the aqueous cleavage of the Ge-H bond of GeH(GeH3)2-H (a cluster model of germanium) by HF with HCl (3 additional explicit water molecules, 1 M preassociated etchant, direct pathway without adduct formation) was studied in PBE0-D3(BJ)/SMD//B3LYP-D4 (remark: this method missed its lab check; ωB97M-V's barriers for Ge and SiGe are far above those from measured etch rates), where its overall free-energy barrier ΔG‡ (25 °C, largest climb from the reactants or any earlier minimum) equals 118.0 kJ mol⁻¹ and its log10 of the pseudo-first-order Eyring rate constant per bond in s⁻¹ at 25 °C and 1 mol/L preassociated etchant equals -7.9.
Within r2SCAN+rVV10, a Cl atom (in Cl4Mo; bonded to Mo, and to Mo of the surface) of reacted MoCl5 (split into Cl4Mo (on Mo and O) and Cl (on Mo)) on Mo(110), with half a layer of O in threefold hollows (2×1) (coverage 0.89 per nm²) (remark: other products may be lower) is found to have a bonded Cl–Mo distance of 2.43 Å, a Cl(adsorbate)-Mo(surface) bond distance of 2.63 Å and a height z (z = 0 at the top heavy atom of the adsorbate-free surface) of 1.3 Å.
Within LAK on r2SCAN geometries, an O atom (neighbours Ga at 1.86 Å (which has 3 O), Zn at 2.04 Å (5 O), Zn at 2.05 Å (4 O), Zn at 2.06 Å (5 O); 2.8 Å from the defect) at an O vacancy (charge +1; the missing O was bonded to 2 In and 1 Ga; nearest metals Ga at 1.8 Å, In at 2.4 Å, In at 3.0 Å, Zn at 3.1 Å and In at 3.4 Å) in amorphous InGaZnO4 of low density (5.53 g/cm³) (remark: a learned potential made the glass; it may ionize in a larger cell; this form is never the stable one in HSE06) is found to have a Ns↑ − Ns↓ in the atom's PAW sphere of 0.009 electrons and an on-site p spin magnetisation within the PAW radius of 0.069 electrons.
Within transition-state theory on HSE06-D3(BJ)//r2SCAN+rVV10, the reaction H* + H* → H2(g) (recombinative desorption) at the two atoms of one dimer (Si-H and Si-H) on H-covered Si(001)-2×1, calculated in a cell of four dimers (surface cell area 1.18 nm²) (remark: r2SCAN+rVV10 missed its lab check on barriers) is found to have a log10[k(400 °C)/s⁻¹] of -5.9, a log10[k(600 °C)/s⁻¹] of -1.5, a log10[k(800 °C)/s⁻¹] of 1.3 and a log10[k(1000 °C)/s⁻¹] of 3.3.
The reaction Ru(C6H6)(chd) → Ru(C6H6)* + chd (Ru(C6H6)(chd) = (benzene)(1,3-cyclohexadiene)ruthenium) on amorphous MoO3 surface bearing 4.1 OH groups per square nanometer, a model of the native oxide on Mo metal (1.46 nm² surface unit cell) was studied in optB88-vdW//r2SCAN+rVV10 (remark: not checked against measurements; one patch of a glass that a learned potential made), where its overall reaction energy, separated reactants to separated products equals -0.67 eV.
Within scalar-relativistic MP2, an isolated pair of neutral Mn and Ge atoms (lowest electronic state found, classical scattering by the repulsive part of the potential, by centre-of-mass energy) (remark: not checked against measurements; less sure, as one determinant describes the pair poorly) is found to have a σm at 100 eV of 3.63 Å² and a σm at 300 eV of 2.24 Å².
The initial uptake of HfCl4 after the inhibitor (dimethylamino)trimethylsilane (100 Pa; a layer with a one-molecule gap in each cell wherever it stays) on model native CuO_x surface (Cu2O(100), 5.6 bridge-bonded OH per nm²) relative to an amorphous SiO2 surface (4.1 OH per nm²) (p_precursor = 10 Pa) was studied in transition-state theory on HSE06-D3(BJ)//r2SCAN+rVV10 (no better than guessing on published processes) (remark: r2SCAN+rVV10 missed its lab check on sticking probabilities; first steps on ideal surfaces, not a film's selectivity; one patch of a glass that a learned potential made; the slab has a lower form; this approach missed its lab check on selectivity; uptake on SiO2 may be too high), where its log10 of the uptake rate on oxidised Cu over that on SiO2 at 150 °C equals 1.0 and its log10 of the uptake rate on oxidised Cu over that on SiO2 at 250 °C equals 1.7.
An O atom (bonded to 1 In and 2 Ga at 1.81 to 2.34 Å) in In-Ga-O in the amorphous phase (In:Ga at. ratio 1:1) (quenched structure 4, no defects) was studied in r2SCAN with semicore states (remark: such values missed their lab check; a learned potential made the glass), where its ¹⁷O quadrupolar coupling constant C_Q equals 5.71 MHz.
Within ωB97X-D3(BJ), gaseous TaF5(CO)⁻ (doublet, anion of: carbonylpentafluorotantalum) is found to have a minimum center–ligand bond length r(Ta–F) of 1.915 Å, a longest Ta(center)–F(ligand) distance of 1.947 Å, a r(Ta-C) of 2.188 Å, a C-Ta-F bond angle (min.) of 81 degrees, a widest angle at tantalum between Ta–C and Ta–F bonds of 180 degrees and a narrowest F–Ta–F angle of 85 degrees.
single K atom on freestanding monolayer 1H-MoS2 with an O_S substitutional defect in the upper face (adsorbed state reached from the upper face, periodic substrate layer of 81 atoms) was studied in HSE06+rVV10 on r2SCAN+rVV10 geometries (remark: the spin state depends on the k-mesh), where its absolute HOMO level on the vacuum scale, atom side equals -3.82 eV and its LUMO level, with the atom-side vacuum level as zero equals -3.53 eV.
Within r2SCAN+rVV10, the reaction Ru(EtCp)2 → C14H17Ru* + H* (by C-H scission; Ru(EtCp)2 = bis(ethylcyclopentadienyl)ruthenium) at a full inhibitor layer of HCOOH (bound by HCOOH → CHO2* + ½ H2; 6.7 per nm²), less one molecule per cell, on bare (111) face of copper (1.48 nm² surface unit cell) (remark: an unconfirmed saddle) is found to have a partial charge of the reacting Cu atom at the transition state from Bader analysis of 0.17 e, a partial charge of the reacting C atom at the transition state from Bader analysis of -0.17 e and a partial charge of the reacting H atom at the transition state from Bader analysis of -0.11 e.
Cleavage on the (111) plane of BaF2 in Fm-3m (fluorite-type structure, cut between atomic planes 1.79 Å apart, with F outermost on both sides) was studied in r2SCAN (remark: on a k-mesh that may miss the band edges), where its calculated Eg (rigid opening δ = 1.4 Å) equals 6.80 eV, its calculated Eg (rigid opening δ = 1.9 Å) equals 6.73 eV, its calculated Eg (rigid opening δ = 2.6 Å) equals 6.72 eV and its calculated Eg (rigid opening δ = 3.6 Å) equals 6.80 eV.
an anatase cell of 12 TiO2 units with 2 Mg and 4 Ta occupying Ti positions (lowest-energy arrangement identified, zero stress, space group P-1, ideal anatase setting with a ≤ b, monodomain, clamped (constant-strain) response at 0 K) was studied in LDA (remark: the same calculation in r2SCAN+rVV10 missed its lab check), where its directionally averaged static relative permittivity εr equals 31.4, its a-axis static dielectric constant equals 40.4, its static εr along b equals 34.9 and its static relative permittivity along the c axis equals 19.0.
Within ωB97M-V//ωB97X-D3(BJ), the addition reaction MoO2Cl2 + SiH4 → Mo(SiH3O)(OH)Cl2 in the gas phase (remark: not checked against measurements) is found to have an activation enthalpy at 298 K relative to the separated reactants on the singlet surface of 177.6 kJ mol⁻¹.
Within optB88-vdW//rev-vdW-DF2, the reaction WOCl4(g) + 4 SiH3N(CH3)2(g) → WSi2(s) + 3 CH3NCH2(g) + 2 SiCl2(g) + HCN(g) + CO(g) + 10 H2(g) (remark: this method missed its lab check, putting depositions too far uphill) is found to have a reaction energy without zero-point or thermal corrections of 8.85 eV, a ΔG_rxn (200 °C, each gas at 1 bar) of -0.01 eV, a ΔG_rxn (300 °C, each gas at 1 bar) of -1.55 eV and a ΔG_rxn (400 °C, each gas at 1 bar) of -3.09 eV.
Within HSE06, polar o-Hf0.5Zr0.5O2 co-doped on the cation sublattice with In (6.25%) and Ta (6.25%) (σ = 0, single SQS configuration, Hf14Zr14In2Ta2O64) (remark: not checked against measurements) is found to have a calculated bandgap energy (counting any defect levels) of 5.39 eV.
Os2Al3 in I4/mmm was studied in RPBE (remark: not checked against measurements; uses lower magnetic states in which it wasn't relaxed), where its E_f(Schottky) per formula unit, defects at infinite separation equals 9.85 eV, its formation energy of a well-separated antisite pair equals 2.57 eV, its Os Frenkel pair formation energy for well-separated defects equals 8.06 eV and its Al Frenkel pair formation energy for well-separated defects equals 6.98 eV.
Within LDA, polar orthorhombic (Pca21) Hf0.5Zr0.5O2 with Sb on 18.8% of the cation sites and compensating vacancies on 4.69% of the O sites (stress-free, one quasi-random Hf13Zr13Sb6O61 cell) (remark: not checked against measurements) is found to have an a-axis lattice constant of 5.264 Å, a lattice parameter b of 5.041 Å and a unit-cell dimension along the c axis of 5.072 Å.
Within r2SCAN+rVV10, a shorted SrRuO3(001)/PbTiO3(001)/SrRuO3(001) MFM stack (tetragonal P4mm ferroelectric, SrO electrode termination) (17 cation planes thick, ending in TiO2, cubic perovskite SrRuO3 strained to fit the film, abrupt single-domain model, with Al in place of all the outermost cations at its top interface, polarized toward the top interface, planes counted from the interface that the polarization points away from) (remark: not checked against measurements) is found to have a DOS at the Fermi level in cation layer 13 of 1.7e-05 per eV per cation, a DOS at the Fermi level in cation layer 14 of 7.9e-05 per eV per cation, a DOS at the Fermi level in cation layer 15 of 0.00077 per eV per cation, a DOS at the Fermi level in cation layer 16 of 0.0029 per eV per cation and a DOS at the Fermi level in cation layer 17 of 0.00055 per eV per cation.
Within PBEsol at r2SCAN's lattice, a lithium–carbon defect pair (Li_{i}–C_{Si}) in α-quartz O2Si (charge 0, C1 symmetry, local vibrational mode: the highest of 3, mainly a stretch of O-C) (remark: its lab check passed, but had no case like this) is found to have a mode frequency (harmonic) of 1336 cm^-1.
Within rev-vdW-DF2 on r2SCAN+rVV10 geometries, the reaction Si-O + H2O → Si-OH + H-O of one molecule with one Si-O bond in amorphous organosilicate dielectric (SiCOH) with a CH2 bridge fraction of 0.25 (model composition Si32C16O48H32) (single site chosen for a low-energy product: bond length 1.62 Å, Si under attack with 4 O neighbors, departing O with 2 Si neighbors and a bond angle of 162°) (remark: not checked against measurements; the glass is a bond-switching model) is found to have an energy of the pre-reaction complex relative to the gas-phase molecule and the bare glass of -0.30 eV.
the reaction Ru(MeCp)* + O* → Ru* + cyclo[C(CH3)(O)CHCHCHCH]* on Ru(0001) was studied in optB88-vdW//rev-vdW-DF2 (remark: the same calculation in rev-vdW-DF2 missed its lab check; only an estimate, as no saddle converged), where its ΔE‡ from the separately adsorbed reactants equals 1.76 eV.
Within transition-state theory on rev-vdW-DF2//r2SCAN+rVV10, the reaction O-H* + MoOF4 → O-MoF4(OH)* on hydroxylated m-ZrO2(-111) with 4.5 × 10¹⁴ bridging OH/cm² (1.33 nm² slab cell, gas phase at 10 Pa) (remark: this method missed its lab check on sticking probabilities; includes a rearrangement of the surface; other bonds change too; with estimated vibrations) is found to have a log10 k_fwd (k_fwd in s⁻¹, adsorbed reactant) at 250 °C of -0.9.
Within B3LYP-D4/C-PCM, the second intermediate in the aqueous cleavage of the Si-O bond of SiF3-OSiF3 (a cluster model of SiO2) by water (3 further explicit waters, in pure water, associative path; at this point: adduct) is found to have a silicon–oxygen separation along the bond to the leaving group of 1.681 Å.